Calculated properties

compound & space group & method & result \\
\hline
Fe2Rh6B & Fm-3m & DFT (r2SCAN) & number of 3d electrons per iron atom in filled states 6.3; occupied Fe 3d band center relative to the Fermi level -3.94 eV; number of 4d electrons per rhodium atom in filled states 8.3; occupied Rh 4d band center relative to the Fermi level -2.96 eV; number of 2p electrons per boron atom in filled states 2.4; occupied B 2p band center relative to the Fermi level -5.35 eV \\
Ba2Nd2Fe4O11 & Cmmm & r2SCAN+U shifted to the HSE06 gap & refractive index n_a at 589 nm 2.28; index of refraction for b-polarized light (589 nm) 2.27; refractive index n_c at 589 nm 2.30 \\
Ti4ZnAlC2 & P-6m2 & DFT (r2SCAN) & magnitude of e²qQ/h at the Al site 15.8 MHz; highest nuclear quadrupole resonance frequency of aluminum 4.73 MHz; EFG tensor eigenvalue V_zz for C 0.26 ×10²¹ V/m²; η of the EFG at C 0.00 \\
Sc2IrIn & P4/mmm & DFT (r2SCAN) & plasma energy 4.13 eV; √⟨v_F²⟩ 5.12 ×10⁵ m/s; resistivity–mean free path product (ρλ) 15.6 ×10⁻¹⁶ Ω m²; lowest Drude plasma frequency 3.73 eV; maximum plasma frequency 4.84 eV; ρ_0λ along the best axis 11.9 ×10⁻¹⁶ Ω m² \\